{"compound": "ferroelectric o-phase (Pca21) Hf0.5Zr0.5O2 (001) layer between two grounded Ti-terminated TiN (111) contacts", "system": "8 cation planes thick, ordered alloy, rock-salt TiN strained to fit the film, abrupt single-domain model, polarization counted from cubic fluorite, with Mo in place of the metal of the electrode's first plane at its top interface, at the bottom electrode", "method": "TASK on r²SCAN+rVV10 geometries", "remark": "the same calculation in r2SCAN+rVV10 missed its lab check; includes any change in the interface's bonding", "n-type Schottky barrier for P away from the electrode relative to P toward it [eV]": 0.72}
{"compound": "short-circuited Mo(110)/Hf0.5Zr0.5O2(001)/Mo(110) capacitor with a polar Pca2_1 film", "system": "8 cation planes thick, ordered alloy, bcc Mo strained to fit the film, abrupt single-domain model, polarization counted from cubic fluorite, with Mo in place of all the outermost cations and 1 O added for each outermost cation at its top interface, at the bottom electrode", "method": "spin-polarized r²SCAN+rVV10 on geometries relaxed without spin", "remark": "the same calculation in r2SCAN+rVV10 missed its lab check; sensitive to spin; includes any change in the interface's bonding", "n-type Schottky barrier for P away from the electrode relative to P toward it [eV]": 0.24}